1. Ga₃BN₃P in P3m1, (112̄0) slab, 4.8 Å slab: HISS ionization potential 6.13 eV
2. KNaC₂ in Pnma, (010) slab, 5.4 Å slab: r2SCAN+D3(BJ)-ATM ionization potential 4.33 eV
3. AuHS in Aem2, sheet, 3 layers: r2SCAN ionization potential 5.01 eV
4. BeTlCl₃ in C2/m, (110) slab, 6.8 Å slab: PBEsol ionization potential 6.97 eV
5. CaZnO₂ in P3₁21, (101̄0) slab, 15.7 Å slab: r2SCAN ionization potential 4.75 eV
6. BeCdZnTe₃ in P3m1, (112̄0) slab, 6.4 Å slab: mBEEF ionization potential 5.75 eV
7. Sr₂In₂O₅, film with its surfaces parallel to the (100) planes, approximately 14 Å thick, indexed in the ordered unit cell, with Pb on the outermost Sr sites: TASK ionization potential 4.74 eV
8. K₂SrCd₂O₄ in C2/m, (010) slab, 5.6 Å slab: HISS ionization potential 5.09 eV
9. Mg2SiO4 in Fddd, (001) surface, 10.8 Å film: r2SCAN ionization potential 7.12 eV
10. SrFeO₆I in P312, (112̄0) slab, 10.4 Å slab: HSE06 (remark: not the ground state) ionization potential 7.31 eV
11. Li2BaSrBi2 in P-3m1, (11-20) surface, 4.9 Å film: LDA ionization potential 2.91 eV
12. CsKNaP in P3̄m1, (101̄0) slab, 9.0 Å slab: r2SCAN ionization potential 1.84 eV
13. actinium oxychloride in P4/nmm, (100) slab, 4.2 Å slab: optPBE-vdW ionization potential 6.75 eV
14. RbTlI₂ in R3̄m, (101̄0) slab, 8.7 Å slab: HSE06 ionization potential 5.62 eV
15. NaCuC2 in P4/mmm, (110) surface, 13.1 Å film: r2SCAN+rVV10 ionization potential 5.30 eV
16. Zn5S4Se in I-4m2, (100) surface, 5.7 Å film: HSE06 ionization potential 6.46 eV